Within rev-vdW-DF2//r2SCAN+rVV10, the reaction HfH2* + 2 F* → HfH2F2(g) at the added Hf atom (originally bonded to 6 F) on HfF4 (100) with one HfF4 unit added (in-plane supercell area: 1.52 nm2) (remark: not checked against measurements) is found to have a desorption energy of the volatile etch product of 1.69 eV.
Within rev-vdW-DF2//r2SCAN+rVV10, the reaction Cu(NH3)* + Cl* → Cu vacancy + CuCl(NH3)(g) at a top Cu atom (originally bonded to 3 Cl) on CuCl surface with (110) orientation (in-plane supercell area: 1.60 nm2) (remark: not checked against measurements; the whole slab distorted, so it may not be the real surface) is found to have a desorption energy of the volatile etch product of 1.54 eV.
Within RPBE//r2SCAN+rVV10, the reaction NiCl2(CO)* + 2 H* (on O) → Ni vacancy holding 2 H + NiCl2(CO)(g) at a top Ni atom (originally bonded to 5 O) on clean NiO(100) (in-plane supercell area: 1.38 nm2) (remark: not checked against measurements; a state may be metastable; another spin state is close in energy) is found to have a desorption energy of the volatile etch product of 1.49 eV.
The reaction Mn(CNCH3)2* + 2 Cl* → Mn vacancy + MnCl2(CNCH3)2(g) at a top Mn atom (originally bonded to 5 Cl) on MnCl2 surface with (10-14) orientation (in-plane supercell area: 1.58 nm2) was studied in ωB97M-V//r2SCAN+rVV10 (remark: not checked against measurements; a state may be metastable), where its desorption energy of the volatile etch product equals 2.85 eV.
The reaction Mg(SCH3)* + Cl* → Mg vacancy + MgCl(SCH3)(g) at a top Mg atom (originally bonded to 5 Cl) on MgCl2 surface with (10-14) orientation (in-plane supercell area: 1.56 nm2) was studied in HSE06-D3(BJ)//r2SCAN+rVV10 (remark: not checked against measurements), where its desorption energy of the volatile etch product equals 3.82 eV.
The reaction ZrH* + 3 F* → ZrHF3(g) at the added Zr atom (originally bonded to 6 F) on β-ZrF4(100) with one added ZrF4 unit (1.54 nm² cell) was studied in rev-vdW-DF2//r2SCAN+rVV10 (remark: not checked against measurements), where its desorption energy of the volatile etch product equals 1.40 eV.
The reaction Si(SCH3)4* + 4 H* (on O) → Si vacancy holding 4 H + Si(SCH3)4(g) at a top Si atom (originally bonded to 4 O) on amorphous SiO2 bearing 1.4 free OH groups per nm² (in-plane supercell area: 1.45 nm2) was studied in rev-vdW-DF2//r2SCAN+rVV10 (remark: not checked against measurements; a state may be metastable; another Si also takes a fifth neighbour, which the equation doesn't show; one patch of a glass that a learned potential made; the site is in a strained three-membered ring; the surface is metastable, as it has a lower form), where its desorption energy of the volatile etch product equals 1.10 eV.
Within r2SCAN+rVV10, the reaction Al(NMe3)* + 3 F* → Al vacancy + AlF3(NMe3)(g) at a top Al atom (originally bonded to 3 F and 3 O) on fluorinated α-Al2O3(0001), with 10.2 F per nm² (in a rebuilt form of the surface, 1.37 nm² cell) (remark: not checked against measurements; a state may be metastable; the surface has many rebuilt forms, and lower ones may exist) is found to have a desorption energy of the volatile etch product of 4.50 eV.
Within RPBE//r2SCAN+rVV10, the reaction Zr(C2H5)3* + F* → Zr vacancy + ZrF(C2H5)3(g) at a top Zr atom (originally bonded to 6 F; already out on the surface, 6.4 Å from its lattice site) on fluorinated monoclinic ZrO2(-111), with 18.0 F per nm² (in a rebuilt form of the surface, 1.33 nm² cell) (remark: not checked against measurements; the last uptake includes an O atom's return to its site; the surface has many rebuilt forms, and lower ones may exist; the surface is metastable, as it has a lower form) is found to have a desorption energy of the volatile etch product of 0.38 eV.
Within HSE06-D3(BJ)//r2SCAN+rVV10, the reaction Zn(dmae)* + F* → Zn vacancy + ZnF(dmae)(g) (dmae = 2-dimethylaminoethoxide) at a top Zn atom (originally bonded to 5 F) on ZnF2 surface with (110) orientation (in-plane supercell area: 1.65 nm2) (remark: not checked against measurements) is found to have a desorption energy of the volatile etch product of 4.37 eV.
Within rev-vdW-DF2//r2SCAN+rVV10, the reaction Cu(TMEDA)* + Br* → Cu vacancy + CuBr(TMEDA)(g) (TMEDA = tetramethylethylenediamine) at a top Cu atom (originally bonded to 3 Br) on CuBr surface with (110) orientation (in-plane supercell area: 1.78 nm2) (remark: not checked against measurements; the whole slab distorted, so it may not be the real surface) is found to have a desorption energy of the volatile etch product of 1.64 eV.
Within RPBE//r2SCAN+rVV10, the reaction Pd(hfac)2* → Pd vacancy + Pd(hfac)2(g) at a top Pd atom (originally bonded to 4 Cl) on (110)-oriented α-PdCl2 (in-plane supercell area: 1.55 nm2) (remark: not checked against measurements; a state may be metastable) is found to have a desorption energy of the volatile etch product of -1.17 eV.